DFT results

Crystal, Symmetry, Case, Theory, Result
α-GeSe, Pnma, Nb on Ge's site, DD-RSH-CAM, "d_min(Nb–Se), q = -1 2.60 Å; niobium displacement from the lattice site in the -1 charge state 0.83 Å"
MgZn3Se4, P-43m, "Nb_Zn, alloy with an ordered atomic arrangement", DD-RSH-CAM, "d_min(Nb–Se), q = 0 2.60 Å; niobium displacement from the lattice site in the 0 charge state 0.09 Å"
cristobalite-like GeSe2, I-42d, Nb_Ge, HSE06, "d_min(Nb–Se), q = +1 2.41 Å; niobium displacement from the lattice site in the +1 charge state 0.03 Å; d_min(Nb–Se), q = 0 2.43 Å; niobium displacement from the lattice site in the 0 charge state 0.01 Å; d_min(Nb–Se), q = -2 2.47 Å; niobium displacement from the lattice site in the -2 charge state 0.34 Å"